Formula  Symmetry  Case  Theory  Remark  Surface energy σ [J/m^2]
Ir₃Zn  Imm2  (100) slab, 6.8 Å film  r²SCAN  doubtful: it includes the strain energy of another functional's geometry  2.73
Cr₄GeC₂As  P6̄m2  (112̄0) slab, 4.4 Å film  PET-OMat-S (machine-learned potential)  -  1.98
HgZn₂S₂Se  R3m  (112̄0) slab, 7.9 Å film  GGA-PBEsol  -  0.23
Fe3Ni2  Pmna  (100) surface, 4.0 Å film  HSE  doubtful: it includes the strain energy of another functional's geometry  1.99